{"formula": "HfSiO4", "sg": "I41/amd", "case": "Mn on Hf's site, charge +1, spin 2, about Cs symmetry", "xc": "PBEsol on HSE06 geometries", "remark": "the ground state is unsure", "net spin magnetization summed over all Hf sites [electrons]": -0.01, "net spin magnetization summed over all Mn sites [electrons]": 2.81, "net spin magnetization summed over all O sites [electrons]": 1.18, "net spin magnetization summed over all Si sites [electrons]": 0.01}
{"formula": "monoclinic HfO2", "sg": "P2_1/c, monoclinic", "case": "complex formed by Si on the Hf site and Mg on the Hf site, q = -1, S = 1/2, approximately C1 symmetry", "xc": "r2SCAN on HSE06 geometries", "remark": "this charge is never the stable one", "net spin magnetization summed over all Hf sites [electrons]": -0.02, "net spin magnetization summed over all Mg sites [electrons]": 0.00, "net spin magnetization summed over all O sites [electrons]": 1.02, "net spin magnetization summed over all Si sites [electrons]": 0.00}